Calculated properties

Calculations on the etch step (*NH)2(*O)SiF + HF(g) + NH3(g) → (*NH)(*O)SiF2···*NH2 + NH3(g) (HF adding across the Si-N back bond, with NH3 as the proton's relay; NH in place of two of the site's O neighbours) on SiO2(101) (α-cristobalite) with a surface hydroxyl density of 4.9 nm⁻² in the form of single silanols (1.63 nm² cell) with RPBE//r2SCAN+rVV10 (remark: r2SCAN+rVV10 missed its lab check on barriers; a higher saddle may lie on the way; the saddle covers only a later part of the step; the saddle covers only part of the step) yield a reverse activation barrier relative to the adsorbed products of 0.12 eV.